According to PBEsol, PbSi2Ge3 [Imm2] (same cell size and shape as SnSi2Ge3) has an electronic density of states near the Fermi level (within about 0.2 eV) of 0.068 states/eV per atom.
According to MACE-MPA-0 (machine-learned potential), the Rh-Ni-Ag compound RhNi2Ag3 [P4/mmm] (same cell size and shape as RhNi2Zn3) (remark: without LO-TO splitting) has a highest-frequency Γ mode without LO–TO splitting of 280 cm^-1.
At the PET-MAD-S 1.6 (machine-learned potential) level, silver indium aluminum fluoride (AgIn2AlF6) [Fm-3m] shows a lowest zone-center optical phonon frequency (negative if imaginary) of -59.32 cm^-1.
At the PET-MAD-S 1.6 (machine-learned potential) level, ordered Ir3Si0.5Ge0.5 [I-42m] (+2.25% strain applied along the [001] axis) (remark: without LO-TO splitting) shows a highest-frequency Γ mode without LO–TO splitting of 355 cm^-1.
According to PBEsol, potassium iridium selenide (KIrSe2) [P-3m1] has an electron effective mass of 0.35 m₀.
According to HSE06, the Ti-Zn-Ga compound Ti3Zn2Ga [P4/mmm] ((001)-plane biaxial strain: +0.75%) has a volume per atom of 15.5 Å^3/atom.
According to PET-MAD-S 1.6+D3(BJ) (machine-learned potential), YLu2F3Br6 [C2/m] has a volume per atom of 27.5 Å^3/atom.
At the PBEsol level, thallium cadmium lead bromide (Tl2CdPbBr6) [R3] shows a bulk modulus K of 24 GPa.
According to r2SCAN, mercury hafnium iodide (HgHfI6) [R-3] has a c44 of 2.68 GPa.
At the PBEsol level, ordered Mg0.25Cd0.25Zn0.5 [Cmmm] shows a bulk modulus K of 60 GPa.
At the PBEsol level, KGaSiSeS3 [P1] shows a volume per atom of 26.6 Å^3/atom.
According to PBEsol, InGaAlP3 [Cmc21] has a longitudinal sound speed in the polycrystalline material of 5.876 km/s, a transverse wave speed cT in a polycrystalline solid of 3.261 km/s and a Debye characteristic temperature from elastic data of 386.8 K.
At the PBEsol level, LuSc3S4F4 [I4mm] (+2.25% biaxial strain in the (110) plane) shows an energy difference ΔE with respect to the unstrained lattice of 8.167 meV/atom and a mean in-plane stress σ∥ (positive = tensile) of 3.953 GPa.
According to PBEsol, copper aluminum selenide (CuAlSe2) [P4_2/m] ((001)-plane biaxial strain: +0.75%) (remark: without LO-TO splitting) has a highest-frequency Γ mode without LO–TO splitting of 427 cm^-1.
According to r2SCAN, Ga2Te3 [I41md] (-0.75% biaxial strain in the (001) plane) has an energy difference ΔE with respect to the unstrained lattice of 0.784 meV/atom and a mean in-plane stress σ∥ (positive = tensile) of -0.473 GPa.
At the optB86b-vdW level, Cs2Sb2STe2Se [P1] (same cell size and shape as Rb2Sb2STe2Se) shows a computed energy band gap of 1.20 eV.